First-principles data

Compound & Symmetry & Case & Method & Remark & Result \\
\hline
orthorhombic dinickel silicide (Ni$_{2}$Si) & Pnma & 0.2 at.% excess Ni & r2SCAN + dilute-defect thermodynamics & this method missed its lab check on diffusion in compounds & Q$_{eff}$ for Ni vacancy-mediated diffusion, ∥ b, 300 °C (E$_{f}$ + E$_{m}$) 2.14 eV; Q$_{eff}$ for Si vacancy-mediated diffusion, ∥ b, 300 °C (E$_{f}$ + E$_{m}$) 2.44 eV; Arrhenius activation energy of D$_{b}$ for the Ni antisite-vacancy pair at 300 °C, including defect formation and migration 1.55 eV; Arrhenius activation energy of D$_{b}$ for the Si antisite-vacancy pair at 300 °C, including defect formation and migration 5.56 eV; sum of effective formation and migration energies for Ni interstitial diffusion along b at 300 °C 3.33 eV; sum of effective formation and migration energies for Si interstitial diffusion along b at 300 °C 5.70 eV \\
orthorhombic Al$_{3}$Ni & Pnma & 0.2 at.% excess Al & PBEsol + dilute-defect thermodynamics & the same calculation in r2SCAN missed its lab check on diffusion in compounds; a lower path may exist & E$_{a}$,eff for V_Ni-mediated diffusion along [001] at 300 °C (formation + migration) 2.62 eV; apparent c-axis diffusion activation energy at 300 °C, Al antisite–vacancy complex mechanism, formation plus migration 2.95 eV; apparent c-axis diffusion activation energy at 300 °C, Ni antisite–vacancy complex mechanism, formation plus migration 5.36 eV \\
cubic nickel disilicide (NiSi$_{2}$) & Fm$\bar{3}$m & 0.2 at.% excess Ni & RPBE + dilute-defect thermodynamics & the same calculation in r2SCAN missed its lab check on diffusion in compounds; which defect holds an off-stoichiometry is unsure & effective diffusion activation energy at 300 °C, Ni-site vacancy mechanism, E$_{f}$ + E$_{m}$ 3.26 eV; effective diffusion activation energy at 300 °C, Si-site vacancy mechanism, E$_{f}$ + E$_{m}$ 1.58 eV; effective activation energy for diffusion via the Ni antisite-vacancy pair at 300 °C (formation + migration) 1.76 eV; total effective activation energy for diffusion by vacancy pairs (divacancies) at 300 °C, formation plus migration 2.99 eV; apparent activation energy for interstitial-mediated diffusion at 300 °C, Ni interstitial, formation plus migration 2.94 eV; apparent activation energy for interstitial-mediated diffusion at 300 °C, Si interstitial, formation plus migration 4.17 eV \\
orthorhombic nickel monosilicide (NiSi) & Pnma & 0.2 at.% excess Si & PBEsol + dilute-defect thermodynamics & the same calculation in r2SCAN missed its lab check on diffusion in compounds; a lower path may exist & E$_{a}$,eff for V_Ni-mediated diffusion along [001] at 300 °C (formation + migration) 2.61 eV; apparent c-axis diffusion activation energy at 300 °C, Ni antisite–vacancy complex mechanism, formation plus migration 8.65 eV; apparent c-axis diffusion activation energy at 300 °C, Si antisite–vacancy complex mechanism, formation plus migration 2.15 eV; Q$_{eff}$ for c-axis diffusion via divacancies at 300 °C, E$_{f}$ + E$_{m}$ 3.53 eV \\